First-principles data

Calculations on the aqueous reaction H2O2 + H8Si4 (SMILES [SiH2]1[SiH2][SiH2][SiH2]1) → H2O + H8OSi4 (SMILES O1[SiH2][SiH2][SiH2][SiH2]1) (solutes in molecular (undissociated) form, 1 M in pure water, implicit solvation only) with ωB97M-V/C-PCM//B3LYP-D4 (remark: checked against only a few measurements) yield a ΔrG(25 °C) of -520.2 kJ/mol. Calculations on the aqueous reaction H3PO4 + GeCl3(OGeH3) → P(O)(OH)2(OGeCl3) + GeH3(OH) (undissociated molecules at 1 mol/L in pure water, no explicit solvent) with LC-ωPBE-D3(BJ)/SMD//B3LYP-D4 (remark: checked against only a few measurements) yield a ΔrG(25 °C) of 22.0 kJ/mol.